Simulation summary

crystal; space group; case; theory; result
BaAs₂P; C2/m, No. 12; (001)-oriented surface, 13.5 Å thin film; HSE06; "mean distance to the nearest neighbour 2.510 Å; distance between the film's outermost nuclei 11.87 Å; shortest distance between two atoms 2.159 Å"
CaCoSi; P4/nmm, No. 129; (100)-oriented surface, 13.5 Å thin film; r2SCAN; "mean distance to the nearest neighbour 2.442 Å; distance between the film's outermost nuclei 12.23 Å; shortest distance between two atoms 2.177 Å"
YIrBi; P6̄2m, No. 189; (101̄0)-oriented surface, 19.7 Å thin film; r2SCAN; "mean distance to the nearest neighbour 2.850 Å; distance between the film's outermost nuclei 18.02 Å; shortest distance between two atoms 2.709 Å"
Fe₂Pt₂Ni₅; C2/m, No. 12; (001)-oriented surface, 6.2 Å thin film; PBEsol; "mean distance to the nearest neighbour 2.445 Å; distance between the film's outermost nuclei 4.105 Å; shortest distance between two atoms 2.404 Å"
RbTlS; C2/m, No. 12; (110)-oriented surface, 8.4 Å thin film; PBEsol; "mean distance to the nearest neighbour 2.866 Å; distance between the film's outermost nuclei 7.691 Å; shortest distance between two atoms 2.657 Å"
Pd2AsTe; P-6m2; (11-20) surface, 4.0 Å film; r2SCAN; "mean distance to the nearest neighbour 2.504 Å; distance between the film's outermost nuclei 2.875 Å; shortest distance between two atoms 2.446 Å"
BaPdSi; P213; (001) surface, 13.3 Å film; r2SCAN; "mean distance to the nearest neighbour 2.616 Å; distance between the film's outermost nuclei 11.95 Å; shortest distance between two atoms 2.320 Å"
Sr₃BeN₂O; P4/mmm, No. 123; (110)-oriented surface, 7.9 Å thin film; HSE06; "mean distance to the nearest neighbour 2.067 Å; distance between the film's outermost nuclei 5.510 Å; shortest distance between two atoms 1.535 Å"
RuIr₄; I4/m, No. 87; (110)-oriented surface, 4.3 Å thin film; r2SCAN; "mean distance to the nearest neighbour 2.566 Å; distance between the film's outermost nuclei 3.101 Å; shortest distance between two atoms 2.560 Å"
Ir₂Co₅; C2/m, No. 12; (001)-oriented surface, 16.8 Å thin film; r2SCAN; "mean distance to the nearest neighbour 2.507 Å; distance between the film's outermost nuclei 15.94 Å; shortest distance between two atoms 2.383 Å"
LaPtRhGe₂; -; (100) surface slab, thickness ≈ 8 Å, indices referred to the ordered cell, Ru substituted for the outermost Pt; PBEsol; "mean distance to the nearest neighbour 2.569 Å; height between the outermost atoms 6.806 Å; distance from a replaced site to the nearest atom of the rest of the film 2.453 Å"
InAlSbAs; P3m1, No. 156; (112̄0)-oriented surface, 13.0 Å thin film; HSE06; "mean distance to the nearest neighbour 2.545 Å; distance between the film's outermost nuclei 11.42 Å; shortest distance between two atoms 2.405 Å"
CsLuTe₂; R3̄m, No. 166; (112̄0)-oriented surface, 8.8 Å thin film; HSE06; "mean distance to the nearest neighbour 3.161 Å; distance between the film's outermost nuclei 7.628 Å; shortest distance between two atoms 2.884 Å"
LaNiSi₂; -; (112̄0) surface slab, thickness ≈ 8 Å, indices referred to the ordered cell, Nd substituted for the outermost La; PBEsol; "mean distance to the nearest neighbour 2.477 Å; height between the outermost atoms 5.901 Å; distance from a replaced site to the nearest atom of the rest of the film 3.002 Å"
ordered TiIn₀.₅Al₀.₅; P4/mmm, No. 123; (110)-oriented surface, 8.1 Å thin film; r2SCAN; "mean distance to the nearest neighbour 2.811 Å; distance between the film's outermost nuclei 6.547 Å; shortest distance between two atoms 2.750 Å"
Sc₅Rh₆Ga; Immm, No. 71; (001)-oriented surface, 20.0 Å thin film; r2SCAN; "mean distance to the nearest neighbour 2.672 Å; distance between the film's outermost nuclei 18.13 Å; shortest distance between two atoms 2.573 Å"